In3Al4P7 (space group No. 160), in the In3Al4As7 lattice by r2SCAN meta-GGA -> nearest-neighbor distance averaged over all atoms 2.484 Å, P-site bond length averaged over the 4 nearest neighbours 2.539 Å